## In3Ga3P2Sb3As (space group P1)
r²SCAN results
avg. distance from As to its 4 NNs: 2.565 Å

## Zn2Ge2Sb3As (space group C2)
GGA-PBEsol results
avg. distance from As to its 4 NNs: 2.461 Å
avg. distance from Sb to its 4 NNs: 2.631 Å

## ordered InAs0.375Sb0.625 (space group Cm)
r²SCAN results
avg. distance from As to its 4 NNs: 2.693 Å

## Ba3NiRu2Ir3Sb4As2 (space group C2)
r²SCAN results
avg. distance from As to its 4 NNs: 2.421 Å
avg. distance from Sb to its 4 NNs: 2.591 Å

## BaVNiAsP (space group C222_1)
r²SCAN results
avg. distance from As to its 4 NNs: 2.425 Å

## Al6As5P (space group Cm)
GGA-PBEsol results
avg. distance from As to its 4 NNs: 2.456 Å
avg. distance from P to its 4 NNs: 2.386 Å

## Ba2Ru2AsP (space group Imma)
r²SCAN results
avg. distance from As to its 4 NNs: 2.444 Å

## InGa3AsPSb2 (space group I2_12_12_1)
HSE results
avg. distance from As to its 4 NNs: 2.578 Å